{"formula": "baddeleyite-type hafnia", "case": "titanium–aluminum complex (Ti_{Hf}–Al_{Hf}), charge 0, spin 1/2, about C1 symmetry, nucleus: Hf with 7 O at 2.04 to 2.26 Å, 3.65 Å from the atom with the most spin", "xc": "DD-PBE0 on HSE06 geometries", "remark": "a lower, rearranged state exists; the isotropic part lacks core polarization", "Hf-177 isotropic HFCC [MHz]": -1.28, "¹⁷⁷Hf anisotropic hyperfine parameter b (A∥ = a + 2b) [MHz]": -0.06}
{"formula": "HfSiO4", "sg": "I41/amd", "case": "La on Hf's site next to Ti on Hf's site, charge +1, spin 1, about C1 symmetry, nucleus: Hf with 8 O at 2.04 to 2.29 Å, 8.56 Å from the atom with the most spin", "xc": "DFT-HSE06", "remark": "the isotropic part lacks core polarization", "Hf-177 isotropic HFCC [MHz]": -9.01, "¹⁷⁷Hf anisotropic hyperfine parameter b (A∥ = a + 2b) [MHz]": -0.30}